Computed values

formula & case & method & remark & result \\
\hline
α-cristobalite SiO2(101) with 4.9 single silanols per nm² & reaction O-SiH2(NEt2)* + H2O → O-SiH(NEt2)(OH)* + H2 (co-reactant's ligand exchange; following O-H* + SiH2(NEt2)2 → O-SiH2(NEt2)* + HNEt2; the grafted Si is bonded to one O of the surface), 1.63 nm² cell & transition-state theory on r2SCAN+rVV10 & this method missed its lab check on barriers; a higher saddle may lie on the way & log10 of the rate of crossing the barrier in s⁻¹ (from the gas at 1 Torr, per free site, 100 °C) -7.8; log10 of the rate of crossing the barrier in s⁻¹ (from the gas at 1 Torr, per free site, 200 °C) -6.0; log10 of the rate of crossing the barrier in s⁻¹ (from the gas at 1 Torr, per free site, 300 °C) -4.8; log10 of the rate of crossing the barrier in s⁻¹ (from the gas at 1 Torr, per free site, 400 °C) -4.0; log10 of the rate constant of crossing the barrier in s⁻¹ (from the adsorbed state, 100 °C) -6.2; log10 of the rate constant of crossing the barrier in s⁻¹ (from the adsorbed state, 200 °C) -2.4 \\
bare (001) surface of monoclinic WO₃ & reaction TiCl4 → TiCl3* + Cl* (dissociative adsorption), lateral cell area of 1.08 nm² & transition-state theory on HSE06-D3(BJ)//r2SCAN+rVV10 & r2SCAN+rVV10 missed its lab check on barriers & log10 of the rate of crossing the barrier in s⁻¹ (from the gas at 1 Torr, per free site, 300 °C) 4.4; log10 of the rate of crossing the barrier in s⁻¹ (from the gas at 1 Torr, per free site, 400 °C) 3.8; log10 of the rate constant of crossing the barrier in s⁻¹ (from the adsorbed state, 100 °C) 5.3; log10 of the rate constant of crossing the barrier in s⁻¹ (from the adsorbed state, 200 °C) 6.8; log10 of the rate constant of crossing the barrier in s⁻¹ (from the adsorbed state, 300 °C) 7.8; log10 of the rate constant of crossing the barrier in s⁻¹ (from the adsorbed state, 400 °C) 8.5 \\
monoclinic HfO₂(1̄11) with hydroxyl coverages of 2.3 OH/nm² (terminal) and 2.3 OH/nm² (bridging) & reaction O-Ta(NtBu)(NEt2)2* + H2O → O-Ta(NtBu)(NEt2)(OH)* + HNEt2 (co-reactant's ligand exchange; following O-H* + Ta(NtBu)(NEt2)3 → O-Ta(NtBu)(NEt2)2* + HNEt2; the grafted Ta is bonded to two O of the surface), lateral cell area of 1.31 nm² & transition-state theory on HSE06-D3(BJ)//r2SCAN+rVV10 & r2SCAN+rVV10 missed its lab check on barriers; a higher saddle may lie on the way; the barrier may be largely the molecule's release from another site & log10 of the rate of crossing the barrier in s⁻¹ (from the gas at 1 Torr, per free site, 300 °C) 1.9; log10 of the rate of crossing the barrier in s⁻¹ (from the gas at 1 Torr, per free site, 400 °C) 1.9; log10 of the rate constant of crossing the barrier in s⁻¹ (from the adsorbed state, 100 °C) -1.4; log10 of the rate constant of crossing the barrier in s⁻¹ (from the adsorbed state, 200 °C) 1.6; log10 of the rate constant of crossing the barrier in s⁻¹ (from the adsorbed state, 300 °C) 3.5; log10 of the rate constant of crossing the barrier in s⁻¹ (from the adsorbed state, 400 °C) 4.9 \\
Si0.5Ge0.5(100)-(2×1), with one Cl on each dimer atom & etch step (*Si)SiCl3 + Cl(g) → *Si• + SiCl4(g) (Cl• breaking the last Si-Si back bond; once the site has reacted with 2 Cl2), at a site where one Si atom starts bonded to Cl at 2.05, Cl at 2.06, Cl at 2.06, Si at 2.46 Å, 1.22 nm² cell & transition-state theory on HSE06-D3(BJ)//r2SCAN+rVV10 with a ωB97M-V cluster correction & r2SCAN+rVV10 missed its lab check on barriers; includes the strain of a crowded layer; one random arrangement of the alloy; semilocal DFT tends to lower or remove radicals' barriers; without the halogen atom's spin-orbit coupling & log10 of the rate of crossing the barrier in s⁻¹ (from the gas at 1 Torr, per free site, 25 °C) -2.4; log10 of the rate of crossing the barrier in s⁻¹ (from the gas at 1 Torr, per free site, 250 °C) 0.4; log10 of the rate of crossing the barrier in s⁻¹ (from the gas at 1 Torr, per free site, 600 °C) 2.0 \\
2×1 reconstruction of the clean Ge(001) surface & reaction H2O(g) → OH* + H* (dissociative adsorption; OH goes to the Sn atom and H to the Ge atom) at neighbouring atoms of two dimers in one row (bare Ge and bare Sn), lateral cell area of 2.56 nm² & transition-state theory on rev-vdW-DF2//r2SCAN+rVV10 & r2SCAN+rVV10 missed its lab check on barriers & log10 of the rate of crossing the barrier in s⁻¹ (from the gas at 1 Torr, per free site, 300 °C) -0.7; log10 of the rate of crossing the barrier in s⁻¹ (from the gas at 1 Torr, per free site, 400 °C) -0.2; log10 of the rate of crossing the barrier in s⁻¹ (from the gas at 1 Torr, per free site, 500 °C) 0.1; log10 of the rate constant of crossing the barrier in s⁻¹ (from the adsorbed state, 300 °C) 5.3; log10 of the rate constant of crossing the barrier in s⁻¹ (from the adsorbed state, 400 °C) 6.3; log10 of the rate constant of crossing the barrier in s⁻¹ (from the adsorbed state, 500 °C) 7.0 \\
H-terminated Si(001)-(2×1) under +1.5% in-plane strain & reaction Si3H8(g) + H* → SiH3* + Si2H6(g) (exchange with a surface group; the molecule's Si atom gives one of its own H atoms to the leaving group, and takes the surface's) at a surface Si atom, lateral cell area of 2.44 nm² & transition-state theory on rev-vdW-DF2//r2SCAN+rVV10 & not checked against measurements & log10 of the rate of crossing the barrier in s⁻¹ (from the gas at 1 Torr, per free site, 400 °C) -8.7; log10 of the rate of crossing the barrier in s⁻¹ (from the gas at 1 Torr, per free site, 600 °C) -6.3; log10 of the rate of crossing the barrier in s⁻¹ (from the gas at 1 Torr, per free site, 800 °C) -4.7; log10 of the rate of crossing the barrier in s⁻¹ (from the gas at 1 Torr, per free site, 1000 °C) -3.6; log10 of the rate constant of crossing the barrier in s⁻¹ (from the adsorbed state, 400 °C) 0.1; log10 of the rate constant of crossing the barrier in s⁻¹ (from the adsorbed state, 600 °C) 3.1 \\
Ge(111) with a monolayer of H (one on each outermost Ge atom) & etch step (*Ge)Ge(OH)3 + H2O(g) → *GeH + Ge(OH)4(g) (H2O breaking the last Ge-Ge back bond; once the site has reacted with 2 H2O), 1.25 nm² slab model & transition-state theory on HSE06-D3(BJ)//r2SCAN+rVV10 with a ωB97M-V cluster correction & r2SCAN+rVV10 missed its lab check on barriers & log10 of the rate of crossing the barrier in s⁻¹ (from the gas at 1 Torr, per free site, 25 °C) -20.4; log10 of the rate of crossing the barrier in s⁻¹ (from the gas at 1 Torr, per free site, 250 °C) -10.9; log10 of the rate of crossing the barrier in s⁻¹ (from the gas at 1 Torr, per free site, 600 °C) -5.8; log10 of the rate constant of crossing the barrier in s⁻¹ (from the adsorbed state, 25 °C) -16.6; log10 of the rate constant of crossing the barrier in s⁻¹ (from the adsorbed state, 250 °C) -4.4; log10 of the rate constant of crossing the barrier in s⁻¹ (from the adsorbed state, 600 °C) 2.0 \\
(112̄0)-oriented 4H-SiC with an otherwise H-saturated surface & reaction SiCl3CH3(g) → SiCl2CH3* + Cl* (dissociative adsorption; SiCl2CH3 goes to the C atom and Cl to the Si atom) at two bonded surface atoms (bare Si and bare C), lateral cell size 1.07 nm² & transition-state theory on HSE06-D3(BJ)//r2SCAN+rVV10 & r2SCAN+rVV10 missed its lab check on barriers & log10 of the rate of crossing the barrier in s⁻¹ (from the gas at 1 Torr, per free site, 1100 °C) 1.6; log10 of the rate of crossing the barrier in s⁻¹ (from the gas at 1 Torr, per free site, 1350 °C) 1.5; log10 of the rate of crossing the barrier in s⁻¹ (from the gas at 1 Torr, per free site, 1600 °C) 1.5; log10 of the rate constant of crossing the barrier in s⁻¹ (from the adsorbed state, 1100 °C) 9.8; log10 of the rate constant of crossing the barrier in s⁻¹ (from the adsorbed state, 1350 °C) 10.1; log10 of the rate constant of crossing the barrier in s⁻¹ (from the adsorbed state, 1600 °C) 10.3 \\
InP(001) 2×2 surface under H coverage & reaction In(CH3)3(g) + H* → In(CH3)2* + CH4(g) (exchange with a surface group; the molecule's C atom bonds to the surface group's H atom, and the rest of the molecule stays on the surface) at a surface P atom, a single H on every dimer, surface cell of 1.39 nm² & transition-state theory on ωB97M-V//r2SCAN+rVV10 & not checked against measurements & log10 of the rate of crossing the barrier in s⁻¹ (from the gas at 1 Torr, per free site, 400 °C) -1.2; log10 of the rate of crossing the barrier in s⁻¹ (from the gas at 1 Torr, per free site, 550 °C) -0.9; log10 of the rate of crossing the barrier in s⁻¹ (from the gas at 1 Torr, per free site, 700 °C) -0.7; log10 of the rate constant of crossing the barrier in s⁻¹ (from the adsorbed state, 400 °C) 4.1; log10 of the rate constant of crossing the barrier in s⁻¹ (from the adsorbed state, 550 °C) 5.6; log10 of the rate constant of crossing the barrier in s⁻¹ (from the adsorbed state, 700 °C) 6.7 \\
HfF4(100) & ligand transfer F* + BCl3 → Cl* + BFCl2, which hands Cl to a top Hf atom (originally bonded to 6 F; already with 2 Cl in place of as many F), 1.52 nm² cell & transition-state theory on r2SCAN+rVV10 & this method missed its lab check on barriers; other bonds change too & log10 of the rate of crossing the barrier in s⁻¹ (from the gas at 1 Torr, per free site, 150 °C) -2.3; log10 of the rate of crossing the barrier in s⁻¹ (from the gas at 1 Torr, per free site, 250 °C) -1.6; log10 of the rate of crossing the barrier in s⁻¹ (from the gas at 1 Torr, per free site, 350 °C) -1.2; log10 of the rate constant of crossing the barrier in s⁻¹ (from the adsorbed state, 150 °C) 5.2; log10 of the rate constant of crossing the barrier in s⁻¹ (from the adsorbed state, 250 °C) 6.4; log10 of the rate constant of crossing the barrier in s⁻¹ (from the adsorbed state, 350 °C) 7.2 \\
hydroxylated Al₂O₃(0001) of the α phase, with 15.3 bridging OH groups per nm² & reaction O-Ti(OiPr)3* + H2O → O-Ti(OH)(OiPr)2* + iPrOH (co-reactant's ligand exchange; following O-H* + Ti(OiPr)4 → O-Ti(OiPr)3* + iPrOH; the grafted Ti is bonded to one O and two OH of the surface), lateral cell size 1.37 nm² & transition-state theory on RPBE//r2SCAN+rVV10 & r2SCAN+rVV10 missed its lab check on barriers & log10 of the rate of crossing the barrier in s⁻¹ (from the gas at 1 Torr, per free site, 100 °C) -11.7; log10 of the rate of crossing the barrier in s⁻¹ (from the gas at 1 Torr, per free site, 200 °C) -8.9; log10 of the rate of crossing the barrier in s⁻¹ (from the gas at 1 Torr, per free site, 300 °C) -7.1; log10 of the rate of crossing the barrier in s⁻¹ (from the gas at 1 Torr, per free site, 400 °C) -5.8; log10 of the rate constant of crossing the barrier in s⁻¹ (from the adsorbed state, 100 °C) -3.5; log10 of the rate constant of crossing the barrier in s⁻¹ (from the adsorbed state, 200 °C) -0.2 \\
clean GaSb(110) surface & etch step *SbH + HCl(g) → Cl (on 1 Ga) + *SbH-H (HCl splitting its H-Cl bond; once the site has reacted with 1 HCl), 1.58 nm² slab model & transition-state theory on HSE06-D3(BJ)//r2SCAN+rVV10 & not checked against measurements & log10 of the rate of crossing the barrier in s⁻¹ (from the gas at 1 Torr, per free site, 250 °C) 1.9; log10 of the rate of crossing the barrier in s⁻¹ (from the gas at 1 Torr, per free site, 600 °C) 2.5; log10 of the rate constant of crossing the barrier in s⁻¹ (from the adsorbed state, 25 °C) 0.1; log10 of the rate constant of crossing the barrier in s⁻¹ (from the adsorbed state, 250 °C) 5.7; log10 of the rate constant of crossing the barrier in s⁻¹ (from the adsorbed state, 600 °C) 8.8 \\
pristine β-Ga₂O₃(010) & etch step CF3I(g) → CF3 (on 1 O) + I (on 2 Ga), with the surface's Ga-O formed, and Ga-O and Ga-O parted (CF3I breaking its C-I bond), 1.37 nm² slab model & transition-state theory on HSE06-D3(BJ)//r2SCAN+rVV10 & not checked against measurements; its electronic state is in doubt; the surface is metastable, as it has a lower form & log10 of the rate of crossing the barrier in s⁻¹ (from the gas at 1 Torr, per free site, 250 °C) -7.7; log10 of the rate of crossing the barrier in s⁻¹ (from the gas at 1 Torr, per free site, 600 °C) -3.9; log10 of the rate constant of crossing the barrier in s⁻¹ (from the adsorbed state, 25 °C) -18.1; log10 of the rate constant of crossing the barrier in s⁻¹ (from the adsorbed state, 250 °C) -4.9; log10 of the rate constant of crossing the barrier in s⁻¹ (from the adsorbed state, 600 °C) 2.1 \\
InN(0001) with co-adsorbed H on surrounding sites & reaction H2(g) + C2H5* → H* + C2H6(g) (exchange with a surface group; the molecule's H atom bonds to the surface group's C atom, and the rest of the molecule stays on the surface) at a surface In atom, H coverage of 3/4 monolayer, adjacent In-H group, surface supercell of 1.30 nm² & transition-state theory on ωB97M-V//r2SCAN+rVV10 & not checked against measurements & log10 of the rate of crossing the barrier in s⁻¹ (from the gas at 1 Torr, per free site, 400 °C) -4.3; log10 of the rate of crossing the barrier in s⁻¹ (from the gas at 1 Torr, per free site, 550 °C) -2.9; log10 of the rate of crossing the barrier in s⁻¹ (from the gas at 1 Torr, per free site, 700 °C) -1.9 \\
clean GaAs(110), strained by +1.5% in its plane & reaction PH3(g) → PH2* + H* (dissociative adsorption; PH2 goes to the Ga atom and H to the As atom) at two bonded surface atoms (bare Ga and bare As), 1.39 nm² cell & transition-state theory on r2SCAN+rVV10 & this method missed its lab check on barriers & log10 of the rate of crossing the barrier in s⁻¹ (from the gas at 1 Torr, per free site, 400 °C) -1.4; log10 of the rate of crossing the barrier in s⁻¹ (from the gas at 1 Torr, per free site, 550 °C) -0.6; log10 of the rate of crossing the barrier in s⁻¹ (from the gas at 1 Torr, per free site, 700 °C) -0.1; log10 of the rate constant of crossing the barrier in s⁻¹ (from the adsorbed state, 400 °C) 3.1; log10 of the rate constant of crossing the barrier in s⁻¹ (from the adsorbed state, 550 °C) 4.8; log10 of the rate constant of crossing the barrier in s⁻¹ (from the adsorbed state, 700 °C) 6.0 \\
β-Si3N4(0001) with 6.0 NH2 and 6.0 NH per nm² & etch step (*N)SiF3 + H2S(g) → *NH + SiF3(SH)(g) (H2S breaking the last Si-N back bond; once the site has reacted with 2 HF; the site also has a dative bond), 1.50 nm² cell & transition-state theory on rev-vdW-DF2//r2SCAN+rVV10 & r2SCAN+rVV10 missed its lab check on barriers; other bonds change too; the reference surface relaxed to a lower form & log10 of the rate of crossing the barrier in s⁻¹ (from the gas at 1 Torr, per free site, 25 °C) -11.2; log10 of the rate of crossing the barrier in s⁻¹ (from the gas at 1 Torr, per free site, 250 °C) -5.5; log10 of the rate of crossing the barrier in s⁻¹ (from the gas at 1 Torr, per free site, 600 °C) -2.3; log10 of the rate constant of crossing the barrier in s⁻¹ (from the adsorbed state, 25 °C) -6.1; log10 of the rate constant of crossing the barrier in s⁻¹ (from the adsorbed state, 250 °C) 1.5; log10 of the rate constant of crossing the barrier in s⁻¹ (from the adsorbed state, 600 °C) 5.6 \\
hydroxylated rutile SnO2(110), with 4.7 terminal OH and 4.7 bridging OH per nm² & reaction O-SnCl3* + H2O → O-SnCl2(OH)* + HCl (co-reactant's ligand exchange; following O-H* + SnCl4 → O-SnCl3* + HCl; the grafted Sn is bonded to one O and one OH of the surface), 1.29 nm² cell & transition-state theory on HSE06-D3(BJ)//r2SCAN+rVV10 & r2SCAN+rVV10 missed its lab check on barriers; sensitive to the slab's thickness; the products lie above the transition state & log10 of the rate of crossing the barrier in s⁻¹ (from the gas at 1 Torr, per free site, 100 °C) -3.7; log10 of the rate of crossing the barrier in s⁻¹ (from the gas at 1 Torr, per free site, 200 °C) -2.6; log10 of the rate of crossing the barrier in s⁻¹ (from the gas at 1 Torr, per free site, 300 °C) -1.8; log10 of the rate of crossing the barrier in s⁻¹ (from the gas at 1 Torr, per free site, 400 °C) -1.3; log10 of the rate constant of crossing the barrier in s⁻¹ (from the adsorbed state, 100 °C) 0.4; log10 of the rate constant of crossing the barrier in s⁻¹ (from the adsorbed state, 200 °C) 3.1 \\
a-InGaZnO₄ slab with a surface OH concentration of 6.9 per nm² & reaction O-InEt2* + H2O → O-InEt(OH)* + C2H6 (co-reactant's ligand exchange; following O-H* + InEt3 → O-InEt2* + C2H6; the grafted In is bonded to two O of the surface), lateral cell size 1.16 nm² & transition-state theory on rev-vdW-DF2//r2SCAN+rVV10 & r2SCAN+rVV10 missed its lab check on barriers; one patch of a glass that a learned potential made; other bonds change too; the barrier may be largely the molecule's release from another site & log10 of the rate of crossing the barrier in s⁻¹ (from the gas at 1 Torr, per free site, 100 °C) -4.9; log10 of the rate of crossing the barrier in s⁻¹ (from the gas at 1 Torr, per free site, 200 °C) -3.5; log10 of the rate of crossing the barrier in s⁻¹ (from the gas at 1 Torr, per free site, 300 °C) -2.5; log10 of the rate of crossing the barrier in s⁻¹ (from the gas at 1 Torr, per free site, 400 °C) -1.8; log10 of the rate constant of crossing the barrier in s⁻¹ (from the adsorbed state, 100 °C) -4.4; log10 of the rate constant of crossing the barrier in s⁻¹ (from the adsorbed state, 200 °C) -0.9 \\
bare AlN(112̄0) & reaction AsH3(g) → AsH2* + H* (dissociative adsorption; AsH2 goes to the Al atom and H to the N atom) at two bonded surface atoms (bare Al and bare N), lateral cell size 1.07 nm² & transition-state theory on rev-vdW-DF2//r2SCAN+rVV10 & r2SCAN+rVV10 missed its lab check on barriers; a higher saddle may lie on the way & log10 of the rate of crossing the barrier in s⁻¹ (from the gas at 1 Torr, per free site, 1100 °C) 2.3; log10 of the rate of crossing the barrier in s⁻¹ (from the gas at 1 Torr, per free site, 1350 °C) 2.5; log10 of the rate of crossing the barrier in s⁻¹ (from the gas at 1 Torr, per free site, 1600 °C) 2.7; log10 of the rate constant of crossing the barrier in s⁻¹ (from the adsorbed state, 1100 °C) 9.9; log10 of the rate constant of crossing the barrier in s⁻¹ (from the adsorbed state, 1350 °C) 10.4; log10 of the rate constant of crossing the barrier in s⁻¹ (from the adsorbed state, 1600 °C) 10.7 \\